Calculated properties

AlCuMg2 in P4mm, Ca dopant on a Mg site (CaMg) (next to 1 Al, 4 Cu and 8 Mg), 1/16 substitution by HSE06 hybrid DFT (remark: doubtful: it includes the strain energy of another functional's geometry) => substitutional energy 0.2 eV
BaI2O6 in C2/c, N dopant on an O site (NO) (site 3 of 3), 1/24 substitution by MACE-MPA-0 (machine-learned potential) => substitutional energy 4.7 eV
In4NP2As in P1, Fe substituting for In (site 3 of 4), 1 in 16 by r2SCAN+rVV10 => substitutional energy 1.4 eV
beta-Sr2SiO4 in P2_1/c, Be dopant on a Si site (BeSi), 1/4 substitution by r2SCAN meta-GGA => substitutional energy 6.0 eV